DFT results

the B2 USb(1 1 0) surface (t_film = 15.6 Å) was studied in r²SCAN, where its density of states N(E) averaged over approximately EF ± 0.2 eV equals 0.617 states/eV per atom, its spin polarization around the Fermi energy equals 66.81 % and its highest spin moment of any atom equals 2.878 Bohr magnetons.